First-principles data

We ran r2SCAN+U on Mn2FeTaO6 [R3] (remark: without scattering by spins) and found that its a-axis lattice thermal conductivity κ_lat at 300 K (r2SCAN+U, phonon BTE) is 5.58 W/m·K, its b-axis κL at 300 K from the phonon BTE with r2SCAN+U is 5.58 W/m·K, its c-axis lattice thermal conductivity at 300 K from the Boltzmann transport equation with r2SCAN+U is 5.50 W/m·K, its largest eigenvalue of κ_lat (r2SCAN+U, phonon BTE, T = 300 K) is 5.58 W/m·K and its average κL at 300 K without isotope scattering (r2SCAN+U, phonon BTE) is 5.55 W/m·K.